Computed values

bare Ir(111) slab, Cl atom (bonded to 3 Ir of the surface) of the adsorbed product of the step MoCl4* → MoCl3* + Cl* (earlier: MoCl5 dissociates at its bond to Cl), at a coverage of 0.98/nm² / PBEsol ΔSCF on r²SCAN+rVV10 geometries (remark: its lab check passed, but had no case like this; the product may have lower forms) / core-level Cl 2p3/2 binding energy (from the Fermi level, calibrated to one measured line): 198.79 eV
SiO2 on fully strained Si0.5Ge0.5(001) (a_∥ = a_Si), Si dangling bond (backed by two Si and one Ge, a model of the Pb1 centre) with added F near the interface, 1.0 Å deep in Si0.5Ge0.5, measured from interface 1 / HSE06 (remark: one site in one model; the site was built around H, so may be tight; a lower structure may be missing; not checked against measurements) / passivation reaction energy (negative if exothermic) exchanging atoms with F2 molecules (Fermi level at mid-gap of Si0.5Ge0.5): -4.57 eV / passivation reaction energy (negative if exothermic) from HF, releasing 1/2 H2 (Fermi level at mid-gap of Si0.5Ge0.5): -1.66 eV
*CHC → *C2 + *H on the Al/Ru-terminated RuAl(110) facet / rev-vdW-DF2 (remark: not checked against measurements) / reaction energy (each species adsorbed separately): 0.30 eV
reaction Si2Cl6* → 2 SiCl3* on Si-terminated PtSi(011) (axes b < a < c) precovered with 17.7 Pt per nm², surface cell area 1.58 nm² / optB88-vdW//rev-vdW-DF2 (remark: the same calculation in rev-vdW-DF2 missed its lab check on clean surfaces' barriers; a lower path, on which other bonds change too, may exist; only an estimate, as no saddle converged) / activation barrier from the adsorbed reactant: 0.56 eV / energy of the transition state relative to the gas-phase reactant: -0.37 eV
Si–Si bond-breaking reaction in H2O solution between the NH2O⁻ anion and an edge SiHF-Si unit of the H-saturated Si10 cage representing a silicon (100) facet, 3 added explicit waters, c(etchant) = 1 mol/L, along the associative path / PBE0-D3(BJ)/SMD//B3LYP-D4 (remark: this method missed its lab check; the change with temperature is unreliable; another path, with a much lower barrier, may be taken instead) / log10 of the Eyring rate per bond in s⁻¹ (80 °C, 1 mol/L of etchant): 5.8
CH3CH2O adsorbed on Ru(0001) precovered with 1.3 cod per nm², 1.59 nm² cell, cod: 1,5-cyclooctadiene / optB88-vdW//rev-vdW-DF2 (remark: the same calculation in rev-vdW-DF2 missed its lab check on clean surfaces) / formation energy (against CH4(g), H2O(g) and H2(g)): 0.76 eV
reaction Zr(N(CH3)2)3(Cp)* → Zr(cyclo[CCHCHCHCH])(N(CH3)2)3* + H* on Al-terminated D023-ZrAl3(110) / harmonic transition-state theory on r²SCAN+rVV10//rev-vdW-DF2 (remark: the same calculation in rev-vdW-DF2 missed its lab check on barriers) / log10 of the forward rate constant in s⁻¹ (200 °C): 2.8 / log10 of the forward rate constant in s⁻¹ (300 °C): 4.7 / log10 of the forward rate constant in s⁻¹ (400 °C): 6.0 / log10 of the backward rate constant in s⁻¹ (300 °C, per site at unit coverages): -1.2 / log10 of the reaction probability per collision from the gas (300 °C): -1.4
H-covered Ge(100)-(2×1) at 1 ML (one H per dimer atom), reaction Ge-H* + Ti(OiPr)4 → Ge-OiPr* + TiH(OiPr)3 (ligand's swap with surface hydrogen), 1.28 nm² surface cell / ωB97M-V//r²SCAN+rVV10 (remark: not checked against measurements; crowded by its periodic images) / activation barrier (from the adsorbed state): 1.33 eV / transition-state energy (relative to the separated reactants): 0.40 eV / reverse barrier (from the adsorbed products): 0.28 eV